compound & system & method & remark & isotropic ⁶⁷Zn hyperfine coupling a [MHz] & axial ⁶⁷Zn hyperfine coupling b (A∥ = a + 2b) [MHz] \\
\hline
zincite (zinc monoxide) & defect pair of a substitutional sodium impurity at the zinc site and a substitutional sodium impurity at the zinc site, charge -1, spin 1/2, about Cs symmetry, nucleus: Zn with 4 O at 1.94 to 1.98 Å, 1.98 Å from the atom with the most spin, mean of 2 alike & HSE06 & the isotropic part lacks core polarization & -17.0 & -1.78 \\